Computed values

AcF<sub>6</sub>In (Fm-3m)
functional: r2SCAN
energy offset between the first and second valence bands: 0.00 eV

S<sub>2</sub>SnSr (Pmc2<sub>1</sub>)
functional: r²SCAN+rVV10
energy offset between the first and second valence bands: 0.10 eV

GeSiAsP (P3m1)
functional: r²SCAN+rVV10
energy offset between the first and second valence bands: 0.73 eV

Ba<sub>2</sub>O<sub>7</sub>SrZr<sub>2</sub> (I4/mmm)
functional: r2SCAN
energy offset between the first and second valence bands: 0.00 eV

AsO<sub>5</sub>P (C2/c)
functional: r2SCAN
energy offset between the first and second valence bands: 0.12 eV

H<sub>3</sub>O<sub>6</sub>RbSe<sub>2</sub> (P2<sub>1</sub>2<sub>1</sub>2<sub>1</sub>)
functional: r2SCAN
energy offset between the first and second valence bands: 0.00 eV

Cs<sub>4</sub>PtTe (P4/mmm)
functional: r2SCAN
energy offset between the first and second valence bands: 0.00 eV

Bi3CuO6 (P2/m)
functional: r2SCAN
energy offset between the first and second valence bands: 0.01 eV